DFT results

InGa₄P₃As₂ (space group R3m) by MACE-MPA-0+D3(BJ) (machine-learned potential) -> C44 30.21 GPa
CdBiS2Br (space group C2/m) by r²SCAN -> average nearest-neighbor distance around Br (CN = 2) 2.800 angstrom
GeAsSe, V(As) (q = 0) center in a sheet, 24-atom cell, from the pure elements by PET-OMat-S (machine-learned potential) -> formation energy 1.3 eV
MnNiTi₂O₆ (space group R3) by HSE (remark: not the ground state) -> calculated band gap 2.8 eV
Mg8SnSi2Ge (space group I4/mmm) by revTPSS -> calculated band gap 0.0 eV
NbNiAl2 (space group I-4m2), (100) surface, 3.8 Å film by r²SCAN (remark: doubtful: it includes the strain energy of another functional's geometry) -> specific surface energy 1.8 J/m2
CuSn₃O₄ (space group P4mm), Al(Sn) center (site 1 of 3), 16.7% Al by rev-vdW-DF2 -> mean density of states in a window of roughly ±0.4 eV centred on EF 0.129 states/eV per atom
MnCoPdNi (space group Pmmm) by GGA-PBE -> cell parameter a 3.676 angstrom, b 3.714 angstrom, cell parameter along the c axis 3.722 angstrom
Mg₄S₃Te (space group Pm) by HSEsol -> calculated largest energy gap near the Fermi level 2.813 eV, calculated gap between the highest occupied and lowest unoccupied levels 2.813 eV
In2AgSn (space group P4/mmm), (110) surface, 9.4 Å film by GGA-PBEsol -> mean density of states in a window of roughly ±0.2 eV centred on EF 0.569 states/eV per atom
YAlSc₂In₂N₆ (space group C2) by GGA-PBEsol (remark: doubtful) -> direction-averaged hole mass mh (harmonic mean) 0.774 m_e
vacancy-ordered double perovskite dipotassium hexabromoplatinate (space group Fm3̄m), (111) face, 18.3 Å film by GGA-PBE -> mean nearest-neighbour distance 2.748 angstrom, slab thickness between the outermost nuclei 15.11 angstrom, shortest nearest-neighbor distance 2.501 angstrom
SnGeBi2Sb2Te8, sheet by r²SCAN (remark: doubtful) -> electron affinity 4.2 eV
CuCrSe2 (space group R3m), (11-20) surface, 3.6 Å film by DFT-LDA -> magnetization M 0.8 μB per atom
WPtTe₄ (space group P2₁/m) by r2SCAN+D3(BJ) -> mean density of states in a window of roughly ±0.4 eV centred on EF 0.351 states/eV per atom
fergusonite yttrium orthoniobate (space group C2/c), (010) face, 11.1 Å film by GGA-PBE -> ionization energy 7.1 eV
trigonal lithium metaniobate by MACE-MPA-0 (machine-learned potential) -> bulk elastic modulus 94 GPa; vs lab value: bulk modulus = 112 GPa
Nb4C3N (space group Pm-3m) by r²SCAN -> mean density of states in a window of roughly ±0.4 eV centred on EF 0.385 states/eV per atom
MoP (molybdenum monophosphide) (space group P6̄m2) by PW91 -> mean density of states in a window of roughly ±0.2 eV centred on EF 0.384 states/eV per atom, avg. Fermi velocity vF 6.270 10⁵ m/s
CrB-type YbSi (space group Cmcm), (001) surface, 7.7 Å film by PET-OMat-S (machine-learned potential) -> specific surface energy 1.2 J/m2
Mo₃ReS₈ (space group Pmm2), V(Mo) (q = 0) center (site 3 of 3), 24-atom cell by r2SCAN+D3(BJ) -> mean outward relaxation of the nearest neighbours around the defect -0.002 angstrom, maximum host-atom displacement Δr_max 0.067 angstrom
Ru₂P (diruthenium phosphide) (space group Fm3̄m), (111) face, 6.3 Å film by r²SCAN -> mean density of states in a window of roughly ±0.2 eV centred on EF 1.340 states/eV per atom
SnPbS2, (110) film, about 12 Å thick ({100} on the underlying cubic axes) by GGA-PBE -> calculated band gap 1.1 eV
Zn₂GaAl₃O₈ (space group Cm) by PBE0 -> calculated largest energy gap near the Fermi level 5.102 eV, calculated gap between the highest occupied and lowest unoccupied levels 5.102 eV
GeSi₅ (space group Imm2), (100) face, 3.9 Å film, hydrogen-capped by GGA-PBEsol -> ionization energy 5.0 eV
PtNiGeSi (space group Pmc2₁) by GGA-PBE -> mean density of states in a window of roughly ±0.2 eV centred on EF 0.277 states/eV per atom
GaAlN₂ (space group Cm), Si(Al) center (site 2 of 3), 1 in 9 by GGA-PBEsol -> cell parameter a 11.58 angstrom, b 3.149 angstrom, cell parameter along the c axis 7.481 angstrom, doped-site bond distance d_avg, averaged over the 4 nearest neighbours 1.785 angstrom, lattice volume change on a per-atom basis 0.514 %
BaLaGaO₄ (space group I4mm), (100) face, 7.9 Å film by CHGNet 0.3.0 (machine-learned potential) -> specific surface energy 0.6 J/m2
MgZn₂S₂Se (space group I4̄m2) by PBE+D3(BJ) -> direction-averaged hole mass mh (harmonic mean) 0.405 m_e
zinc-blende ZnTe, (110) face, 4.3 Å film by LDA+U -> electron affinity 3.3 eV; vs lab value: ZnTe (zincblende, F-43m): electron affinity = 3.53 eV (300 K)
Si₆Ge₂CSn₃ (space group Cm) by rev-vdW-DF2 (remark: doubtful: the cell and its end members may not have kept one structure) -> mixing energy relative to Si₂GeSn and Si₂CSn in the Cm structure 129.3 meV/atom
PtNi3 (space group Cmmm), Cu substituting for Ni (next to 8 Ni and 4 Pt), 4.17% Cu by GGA-PBEsol -> mean density of states in a window of roughly ±0.4 eV centred on EF 1.476 states/eV per atom, near-EF spin polarization -52.26 %, largest on-site spin moment 0.783 μ_B